Computed values

[rev-vdW-DF2//r²SCAN+rVV10] α-cristobalite SiO2(101) surface with 4.9 single silanol groups/nm², reaction O-Hf(OiPr)3* → O-HfH(OiPr)2* + Me2C=O (β-hydride elimination; following O-H* + Hf(OiPr)4 → O-Hf(OiPr)3* + iPrOH; the grafted Hf is bonded to one O and one OH of the surface), 1.63 nm² cell (remark: not checked against measurements): activation energy Ea = 1.64 eV, E(TS) − E(adsorbed products) = 0.02 eV, overall activation energy (maximum energy increase from any state to any later state, including desorption) = 2.59 eV